Sc substituting for Hf in Hf2TaRu (space group P4/mmm) (1 in 16) was studied in DFT-PBEsol, where its electronic DOS in a window of about ±0.4 eV centered on the Fermi energy equals 0.870 states/eV per atom.
Within SOGGA, Cu3In7 (space group Im-3m) is found to have an electronic DOS in a window of about ±0.4 eV centered on the Fermi energy of 0.399 states/eV per atom.
A neutral C-on-N antisite (site 2 of 3) in Zr8C3N4 (space group C2/m) (30-atom cell) was studied in r2SCAN+SOC, where its electronic DOS in a window of about ±0.4 eV centered on the Fermi energy equals 0.240 states/eV per atom.
Ca3Hf2TaN6 (space group C2/m) was studied in OFR2, where its electronic DOS in a window of about ±0.4 eV centered on the Fermi energy equals 0.160 states/eV per atom.
W substituting for Nb (next to 1 In, 12 Mn and 3 Nb) in Nb3Mn8In (space group P3m1) (1 in 9) was studied in DFT-PBEsol, where its electronic DOS in a window of about ±0.4 eV centered on the Fermi energy equals 1.247 states/eV per atom.
Ti2Ta2C3 (space group P-1, No. 2) was studied in hybrid DFT (HSE06), where its electronic DOS in a window of about ±0.4 eV centered on the Fermi energy equals 0.258 states/eV per atom.
Hf2Ta2Se7Te (space group Pm, No. 6) was studied in BEEF-vdW, where its electronic DOS in a window of about ±0.4 eV centered on the Fermi energy equals 0.393 states/eV per atom.
Within hybrid DFT (HSE06), a neutral Sc self-interstitial (Sc_i) in BaScIrO6 (space group P312, No. 149) (cell size N_atoms = 27) is found to have an electronic DOS in a window of about ±0.4 eV centered on the Fermi energy of 0.001 states/eV per atom, a cell spin magnetic moment of 9 μ_B and a maximum local spin moment of 1.454 μ_B.